Within r2SCAN+rVV10, Pd2HfS6 in P-3m1 is found to have a bulk modulus B0 of 42 GPa.

LiRuAlSi in F-43m was studied in r²SCAN, where its bulk modulus B0 equals 154 GPa.

TaOBr3 in #12 was studied in r²SCAN, where its bulk modulus B0 equals 17 GPa.

CuNb3O8 in #2 was studied in r²SCAN, where its bulk modulus B0 equals 153 GPa.

CuRhO2 in #53 was studied in r2SCAN+U, where its bulk modulus B0 equals 170 GPa.

Within r²SCAN, Cs2Hf6O13 in #12 is found to have a bulk modulus B0 of 121 GPa.

Within r²SCAN, PaFeBi in F-43m is found to have a bulk modulus B0 of 87 GPa.

Mg3Al2N4 in #15 was studied in r2SCAN+rVV10, where its bulk modulus B0 equals 143 GPa.